optB88-vdW//rev-vdW-DF2 predicts that the reaction Ta(N(CH3)2)4N* → Ta(N(CH3)2)3N* + N(CH3)2* on N-terminated ε-TaN(10-11) (remark: this method puts whole depositions too far uphill) has a ΔE_rxn (species adsorbed separately) of -1.85 eV. optB88-vdW//rev-vdW-DF2 gives Al–ligand bond cleavage in Al(N(CH₃)₃)* to give Al* + N(CH₃)₃* on Mo(110) (remark: this method puts whole depositions too far uphill) a ΔE_rxn (species adsorbed separately) of 0.24 eV. rev-vdW-DF2 predicts that the reaction BHOH* → BH* + OH* on Ru(0001) (remark: not checked against measurements; a bond is so stretched that an adsorbate may be little more than its pieces) has a ΔE_rxn (species adsorbed separately) of 0.92 eV. RPBE//rev-vdW-DF2 gives the reaction Rh(cyclo[CCHCHCHCH])* → Rh* + cyclo[CCHCHCHCH]* on Al/Rh-terminated RhAl(110) (remark: this method puts whole depositions too far uphill) a ΔE_rxn (species adsorbed separately) of 0.68 eV.